Co(acac)3 adsorbed on Co/Si-terminated CoSi(100) precovered with 15.4 Si per nm² (1.56 nm² cell, acac: acetylacetonate) was studied in rev-vdW-DF2 (remark: the surface itself rearranges; the layer is metastable), where its nearest-neighbour Co_ads–Si_surf distance equals 2.86 angstrom, its nearest-neighbour C_ads–Si_surf distance equals 1.97 angstrom, its nearest-neighbour O_ads–Si_surf distance equals 1.82 angstrom, its longest intra-adsorbate C-C bond length equals 1.53 angstrom, its longest Co–O bond in the adsorbed species equals 2.16 angstrom and its longest C–O bond in the adsorbed species equals 1.46 angstrom.

Within rev-vdW-DF2, Co(cyclo[CCHCHCHCH])(CO)2 adsorbed on Si-terminated CoSi2(111) (remark: some starts fell apart, so it may be short-lived) is found to have a nearest-neighbour Co_ads–Si_surf distance of 2.52 angstrom, a shortest adsorbate-surface Co-Co bond length of 2.74 angstrom, a nearest-neighbour C_ads–Si_surf distance of 1.87 angstrom, a longest Co–C bond in the adsorbed species of 2.14 angstrom, a longest intra-adsorbate C-C bond length of 1.45 angstrom and a longest C–O bond in the adsorbed species of 1.19 angstrom.